compound & space group & case & theory & remark & result \\
\hline
lead zirconium titanium oxide Pb$_{3}$ZrTi$_{2}$O$_{9}$ & No. 65 & - & r2SCAN meta-GGA & - & electron effective mass 0.74 m_0 \\
NaCl-type HfC & - & - & WC & - & density of electronic states g(E) within roughly 0.2 eV on either side of the Fermi level 0.143 states/eV per atom \\
platinum lead antimonide Pt$_{6}$PbSb & No. 123 & - & PET-OMat-S (machine-learned potential) & - & average volume per atom 17 Å^3/atom \\
lithium scandium nickel oxide LiScNi$_{2}$O$_{4}$ & No. 123 & - & DFT (PBEsol) & - & density of electronic states g(E) within roughly 0.4 eV on either side of the Fermi level 0.440 states/eV per atom \\
AlIn$_{2}$As$_{2}$Sb & No. 156 & - & DFT-LDA & - & VRH shear modulus G 27.23 GPa; VRH Young's modulus 70.75 GPa; stiffness matrix element C11 97.22 GPa; stiffness matrix element C12 41.61 GPa; stiffness matrix element C13 34.38 GPa; stiffness matrix element C33 112.8 GPa \\
calcium copper germanide CaCu$_{2}$Ge$_{2}$ & No. 139 & - & DFT (PBEsol) & - & ρ × λ parallel to the c axis 9.317 10⁻¹⁶ Ω m² \\
Cs$_{3}$Cl$_{2}$Br & No. 71 & -3.6% uniaxial strain along [100], other dimensions held & vdW-DF-cx & - & electron effective mass 0.38 m_0 \\
CuAu-ordered Ga2PAs & P-4m2 & - & DFT (PBE) & - & lowest ω$_{opt}$(Γ) (< 0 if imaginary) 85.33 cm-1 \\
magnesium scandium gallium oxide MgScGaO$_{4}$ & No. 160 & +0.8% biaxial strain in the (0001) plane & DFT (PBEsol) & - & average volume per atom 11 Å^3/atom \\
ZrHf$_{2}$Si$_{3}$N$_{8}$ & No. 1 & +2% biaxial strain in the (010) plane & DFT (PBEsol) & - & average volume per atom 12 Å^3/atom \\
BiSb$_{3}$Se$_{3}$Te$_{3}$ & - & 2D slab, +2% uniaxial strain in its plane, at right angles to a shortest lattice vector & HSE06@PBE & doubtful & VBM depth below vacuum 5.7 eV \\
molybdenum selenide MoSe$_{2}$ & - & 2D slab, -1% biaxial strain in its plane & HSE06@PBE & - & electron affinity 3.3 eV \\
AlCuAsBr & No. 160 & - & PBE+D3(BJ) & - & a-axis length 3.751 angstrom; lattice constant c 20.50 angstrom; density ρ 4.892 g cm⁻³; mean nearest-neighbour (NN) spacing 2.457 angstrom \\
CdZn4O5 & I-4m2 & on the lattice of MgZn4O5 & DFT (PBEsol) & doubtful & hole effective mass m$_{h}$* harmonically averaged over directions 0.222 m_0 \\
manganese cobalt boride MnCoB$_{2}$ & No. 31 & +2.4% uniaxial strain along [001], other dimensions held & CHGNet 0.3.0 (machine-learned potential) & - & strain energy E$_{s}$ 4.431 meV/atom; uniaxial stress (tension positive) 7.259 GPa \\
ScTi4TaGa8 & C2/m & - & DFT (PBE) & - & a-axis length 8.475 angstrom; b lattice parameter 6.539 angstrom; lattice constant c 8.506 angstrom; density ρ 6.981 g cm⁻³; mean nearest-neighbour (NN) spacing 2.645 angstrom; interaxial angle β in the conventional cell 100.2 deg \\